DFT results

first transition state for Si–O bond cleavage in Si(OH)F2-OSiH3 (SiO2 cluster model) by NH3 in water, 3 further explicit waters, etchant at 1 mol/L, associative path; at this point: Si-N forms by B3LYP-D4/C-PCM -> Si–O distance to the leaving group 1.607 angstrom, imaginary frequency (absolute value) 64 1/cm, interatomic distance r(Si-N) for the developing bond 2.702 angstrom, bond angle between the attacking and departing groups 82 degrees
the first transition state in the aqueous cleavage of the Si-O bond of Si(OH)3-OH by HF with H3O⁺, 3 further explicit waters, etchant at 1 mol/L, its parts already together, associative path; at this point: Si-F forms and 3 H transfers by B3LYP-D4/C-PCM -> Si–O distance to the leaving group 1.697 angstrom, imaginary frequency (absolute value) 195 1/cm, interatomic distance r(Si-F) for the developing bond 2.166 angstrom, bond angle between the attacking and departing groups 177 degrees
third transition state in the aqueous cleavage of the Si-O bond of SiF2-O in the ring SiF2O(SiH2O) (a cluster model of strained SiO2) by HF2⁻, 3 further explicit waters, etchant at 1 mol/L, associative path; at this point: Si-F forms, Si-O breaks and 4 H transfers by B3LYP-D4/C-PCM -> Si–O distance to the leaving group 1.838 angstrom, imaginary frequency (absolute value) 216 1/cm, interatomic distance r(Si-F) for the developing bond 2.169 angstrom, bond angle between the attacking and departing groups 85 degrees
first intermediate in the aqueous cleavage of the Si-O bond of Si((CH2)3NH2)(OH)2-OSiH3 (a cluster model of a low-k film or a silane's monolayer) by HF with H3O⁺, 3 further explicit waters, etchant at 1 mol/L, its parts already together, associative path; at this point: adduct by B3LYP-D4/C-PCM -> Si–O distance to the leaving group 1.788 angstrom, silicon–fluorine distance in the new bond 1.780 angstrom, angle subtended at the central atom by the added group and the leaving group 174 degrees
the intermediate in the aqueous cleavage of the Si-O bond of Si(CH3)3-OSi(OH)3 (a cluster model of a silylated oxide or low-k film) by OH⁻, 3 further explicit waters, etchant at 1 mol/L, associative path; at this point: adduct by B3LYP-D4/C-PCM -> Si–O distance to the leaving group 1.871 angstrom
the intermediate in the aqueous cleavage of the Si-O bond of Si(OH)3-OGe(OH)3 (a cluster model of SiGe's oxide) by F⁻, 3 further explicit waters, etchant at 1 mol/L, associative path; at this point: adduct by B3LYP-D4/C-PCM -> Si–O distance to the leaving group 1.772 angstrom, silicon–fluorine distance in the new bond 1.730 angstrom, angle subtended at the central atom by the added group and the leaving group 180 degrees
third intermediate in the aqueous cleavage of the Si-O bond of Si(NHSiH3)(OSiH3)(OH)-OSiH3 (a cluster model of silicon oxynitride) by water (helped by H3PO4), 3 further explicit waters, etchant at 1 mol/L, associative path; at this point: adduct by B3LYP-D4/C-PCM -> Si–O distance to the leaving group 1.974 angstrom
third intermediate in the aqueous cleavage of the Si-O bond of Si(CH2SiH3)(OH)2-OSiH3 (a cluster model of a low-k film or a silane's monolayer) by HF with H3O⁺, 3 further explicit waters, etchant at 1 mol/L, its parts already together, associative path; at this point: adduct by B3LYP-D4/C-PCM -> Si–O distance to the leaving group 1.930 angstrom, silicon–fluorine distance in the new bond 1.686 angstrom, angle subtended at the central atom by the added group and the leaving group 172 degrees
third transition state in the aqueous cleavage of the Si-O bond of Si(OH)3-OHf(OH)3 (a cluster model of a silicate of Hf) by HF with H3O⁺, 3 further explicit waters, etchant at 1 mol/L, its parts already together, associative path; at this point: Si-O breaks by B3LYP-D4/C-PCM -> Si–O distance to the leaving group 2.343 angstrom, imaginary frequency (absolute value) 105 1/cm
the first transition state in the aqueous cleavage of the Si-O bond of Si(NH2)(OH)2-OSiH3 (a cluster model of silicon oxynitride) by OH⁻, 3 further explicit waters, etchant at 1 mol/L, associative path; at this point: Si-O forms and H transfer by B3LYP-D4/C-PCM -> Si–O distance to the leaving group 1.662 angstrom, imaginary frequency (absolute value) 131 1/cm, interatomic distance r(Si-O) for the developing bond 2.488 angstrom, bond angle between the attacking and departing groups 178 degrees
transition state for Si(CH3)3(OCH3) + SiF(OSiH3)3 → SiF(CH3)3 + Si(OCH3)(OSiH3)3 in the gas phase, singlet path; second reactant: a molecular model of a fluoride; surface modeled: silica by ωB97X-D3(BJ) -> Si···O separation in the nascent bond 1.71 angstrom, MBO(Si···O) for the bond being formed 0.87
second transition state of attack by aqueous H3PO4 with H3O⁺ on the SiO2 model cluster Si(OSiH3)3-OH (Si–O cleavage pathway), 3 further explicit waters, etchant at 1 mol/L, its parts already together, associative path; at this point: Si-O breaks by B3LYP-D4/C-PCM -> Si–O distance to the leaving group 2.320 angstrom, imaginary frequency (absolute value) 106 1/cm